Si-Ta-O glass (cation ratio Si:Ta = 90:10)
functional: a learned potential
ρ: 2.685 g cm⁻³
number density n: 64.715 atoms/nm³
average cation coordination: 4.102

(Nb2O5)0.143(ZrO2)0.263(TeO2)0.594 glass
functional: r2SCAN+rVV10
remark: a learned potential made the glass
ρ: 5.164 g cm⁻³
Young's modulus: 60.050 GPa
average cation CN: 4.922
average bond distance: 2.007 Å
energy of formation from the elements: -2.156 eV per atom

In2O3–WO3 glass (70.9 mol% In2O3, 29.1 mol% WO3)
functional: r2SCAN+rVV10
remark: a learned potential made the glass
ρ: 7.021 g cm⁻³
Young's modulus: 92.733 GPa
average cation CN: 5.645
average bond distance: 2.113 Å
energy of formation from the elements: -1.897 eV per atom

(SiO2)0.696(B2O3)0.143(P2O5)0.099(GeO2)0.062 glass
functional: r2SCAN+rVV10
remark: a learned potential made the glass
ρ: 2.257 g cm⁻³
Young's modulus: 48.682 GPa
average cation CN: 3.819
average bond distance: 1.568 Å
energy of formation from the elements: -2.677 eV per atom